DFT results

According to DFT-PBEsol, Na3VTe4 (I-43m) (remark: doubtful: the gap is so narrow that the bands may be crossed or inverted) has a calculated direct band gap of 0.038 eV.